When Ru substituting for Cd in chalcopyrite CdGeAs2 (I-42d) (1 in 10) is calculated with PBEsol, the substitution energy is 1.32 eV.

We ran optB88-vdW on lead replacing germanium (PbGe) in monoclinic Ag₂GeSeTe₂ (Cm) (1 out of 6) (remark: doubtful: it includes the strain energy of another functional's geometry) and found that its substitution energy is 0.10 eV.

We ran r2SCAN+SOC on titanium replacing tungsten (TiW) (site 4 of 4) in tetragonal NbW₇ (P4/mmm) (1 out of 28) (remark: doubtful: it includes the strain energy of another functional's geometry) and found that its substitution energy is -0.31 eV.

We ran r2SCAN+D3(BJ)-ATM+SOC on La substituting for W in W (Im-3m) (1 in 32) and found that its substitution energy is 4.61 eV.

We ran HSE06 on antimony replacing phosphorus (SbP) (site 5 of 6) in monoclinic TaNb₃AsP₃ (Cm) (1 out of 12) (remark: doubtful: it includes the strain energy of another functional's geometry) and found that its substitution energy is 2.64 eV.

When gold replacing manganese (AuMn) in τ-manganese aluminum (P4/mmm) (1 out of 16) is calculated with MACE-MPA-0 (machine-learned potential) (remark: doubtful: it relaxed to a cell whose proportions differ from the given one's by over 8%), the substitution energy is 0.31 eV.

When gallium replacing mercury (GaHg) in tetragonal MgCdHg₂Te₄ (I4̄2m) (1 out of 8) is calculated with HSE06 (remark: doubtful: it includes the strain energy of another functional's geometry), the substitution energy is 0.54 eV.

We ran r2SCAN on lutetium replacing lanthanum (LuLa) (6-fold site) in monoclinic La₃AgO₆ (P2/m) (1 out of 12) and found that its substitution energy is 0.11 eV.

When platinum replacing gold (PtAu) (site 1 of 2) in trigonal AuIn₂ (P31m) (1 out of 9) is calculated with HSE06 (remark: doubtful: it includes the strain energy of another functional's geometry), the substitution energy is -1.09 eV.

When iron replacing technetium (Fe_Tc) in CsCl-type VTc (1 out of 16) is calculated with r2SCAN, the substitution energy is 1.25 eV.

When copper replacing niobium (CuNb) in cubic Nb₃In (Pm3̄n) (1 out of 24) is calculated with r2SCAN, the substitution energy is 0.34 eV.

We ran PET-OMAD-S (machine-learned potential) on beryllium replacing aluminum (BeAl) (site 4 of 5) in rhombohedral Ga₃Al₅P₂As₆ (R3m) (1 out of 15) and found that its substitution energy is 0.86 eV.

When hafnium replacing titanium (HfTi) (site 1 of 2) in D024 TiPd₃ (1 out of 12) is calculated with rMS-RPBEl (remark: doubtful: it includes the strain energy of another functional's geometry), the substitution energy is -0.74 eV.

We ran PBEsol on molybdenum replacing manganese (MoMn) in tetragonal Mn₂Ga₅ (P4/mbm) (1 out of 12) and found that its substitution energy is 0.13 eV.

We ran PBEsol on Cd substituting for Al in ScAgCuAl (F-43m) (1 in 8) and found that its substitution energy is 0.56 eV.

When chlorine replacing sulfur (ClS) (site 3 of 3) in trigonal HfZrS₃Te (P3̄m1) (1 out of 18) is calculated with optB88-vdW (remark: doubtful: it includes the strain energy of another functional's geometry), the substitution energy is -0.10 eV.

When calcium replacing magnesium (CaMg) in tetragonal MgMnSn (P4/nmm) (1 out of 8) is calculated with GAM (remark: doubtful: it includes the strain energy of another functional's geometry), the substitution energy is -0.08 eV.

We ran r2SCAN+D3(BJ)+SOC on Sb substituting for Si in MgPtSi (Pnma) (1 in 16) (remark: doubtful: it includes the strain energy of another functional's geometry) and found that its substitution energy is 0.91 eV.

We ran MS-B86bl on Co substituting for Cu in MgPtCuIn (F-43m) (1 in 8) (remark: doubtful: it includes the strain energy of another functional's geometry) and found that its substitution energy is 0.20 eV.

We ran rVV10 on chlorine replacing fluorine (ClF) (site 5 of 6) in triclinic AuAs₂F₁₂ (P1̄) (1 out of 24) and found that its substitution energy is 1.31 eV.

When tin replacing silicon (SnSi) in hexagonal yttrium disilicide (P6/mmm) (1 out of 16) is calculated with r2SCAN (remark: doubtful), the substitution energy is 0.95 eV.

When indium replacing gallium (InGa) (site 3 of 5) in orthorhombic Ga₇BAs₄Sb₄ (Amm2) (1 out of 14) is calculated with SevenNet-0+D3(BJ) (machine-learned potential), the substitution energy is 0.36 eV.

We ran PBEsol on Rh substituting for Ir in Y2Ir3Zn (R-3m) (1 in 12) and found that its substitution energy is -0.06 eV.

When Nb substituting for Hf in HfTe3 (P21/m) (1 in 8) is calculated with HSE06+D3(BJ) (remark: doubtful), the substitution energy is 1.19 eV.

We ran r2SCAN on Ta substituting for Sc in Sc2TiNbGe2 (P-4m2) (1 in 8) and found that its substitution energy is 1.24 eV.

When lead replacing gallium (PbGa) (10-fold site) in monoclinic ScPdGa₄ (P2₁/m) (1 out of 16) is calculated with r2SCAN+SOC (remark: doubtful: it includes the strain energy of another functional's geometry), the substitution energy is 0.91 eV.

We ran PBEsol on B substituting for C (site 1 of 3) in Si4C3Ge (Pmn21) (1 in 12) and found that its substitution energy is -0.02 eV.

We ran r2SCAN+rVV10 on Sn substituting for Ge in Ag2CdGeS4 (Pna21) (1 in 4) and found that its substitution energy is -0.04 eV.

We ran MACE-MPA-0 (machine-learned potential) on Ti substituting for Mo in A15 Mo3Pt (Pm-3n) (1 in 24) and found that its substitution energy is -1.12 eV.

When manganese replacing rhodium (MnRh) in cubic CaAgRhH₆ (F4̄3m) (1 out of 4) is calculated with SCAN (remark: doubtful: it includes the strain energy of another functional's geometry), the substitution energy is 2.42 eV.

When hafnium replacing zirconium (HfZr) in monoclinic K₂Li₂ZrTe₄ (C2) (1 out of 4) is calculated with PBEsol, the substitution energy is 0.14 eV.

We ran PBEsol on copper replacing silver (CuAg) in tetragonal Sr₂Ir₃AgSn₄ (P4̄m2) (1 out of 4) and found that its substitution energy is 0.01 eV.